First-principles data

Within DFT-r2SCAN, cubic URh3B in Pm-3m is found to have a volume of 14.9 Å³/atom.

Within DFT-r2SCAN, Y2CoC in Cmcm is found to have a density of 5.46 g/cm³, an energy above competing phases of 165 meV/atom, a cohesive energy of 5.32 eV/atom and a states at Fermi level of 0.63 per eV per atom.

Within DFT-r2SCAN, orthorhombic Ru3Al2B2 in Cmmm is found to have a density of 8.08 g/cm³, an energy above competing phases of 81 meV/atom, a cohesive energy of 6.00 eV/atom and a states at Fermi level of 0.35 per eV per atom.

monoclinic Ag16Mg7Ga8SnF56 in C2/m was studied in DFT-r2SCAN, where its formation energy equals -2.50 eV/atom.

Within RPBE, orthorhombic Mg2Pt5Ge(201) in Pbam is found to have an adsorption energy of H by RPBE of -0.54 eV, an adsorption energy of OH by RPBE of -0.04 eV and an adsorption energy of H less that of OH by RPBE of -0.49 eV.

Within DFT-HSE06, monoclinic ZrSnSe4 in P2/m is found to have a calculated band gap of 0.00 eV.

Within r2SCAN+rVV10, an interstitial nitrogen atom (N_i) in monoclinic Ba2Zn2P3 in C2/m is found to have a binding energy of one added N atom of 0.14 eV, a volume that one added N atom takes up of 28.4 Å³ and a change of the cell's net moment with one N atom added of 1 μB.

tetragonal BaMnSbF in P4/nmm was studied in r2SCAN+rVV10, where its volume equals 24.2 Å³/atom.